## Cu8SF6 (R-3)
PET-MAD-S 1.6 (machine-learned potential) results
Hill shear modulus: 17.71 GPa
VRH Young's modulus: 48.71 GPa
c11: 81.19 GPa
c12: 47.83 GPa
c13: 62.67 GPa
c33: 84.46 GPa